Calculated properties

Q: What does HSE06 hybrid DFT give for an In-for-Ni substitution in rutile nickel(II) fluoride (site fraction 1/8) (remark: doubtful: it includes the strain energy of another functional's geometry)?
A: The substitution energy is 2.42 eV.

Q: What does HSE06 hybrid DFT give for Rb2ZrBr6 in Fm-3m, #225?
A: The lattice constant a is 10.91 Å, the density is 3.794 g/cm³, the mean distance to the nearest neighbour is 2.900 Å and the shortest distance between two atoms is 2.626 Å.

Q: What does r2SCAN+SOC give for the (110) facet of Ti2NbIn in P4/mmm, #123 (7.1 Å thick)?
A: The density of states within about 0.2 eV of the Fermi level is 1.239 states/eV per atom.

Q: What does r2SCAN meta-GGA give for the (001) surface of CaCo4Sn6 in I-42m (4.6 Å film) (remark: doubtful)?
A: The density of states within about 0.2 eV of the Fermi level is 1.050 states/eV per atom.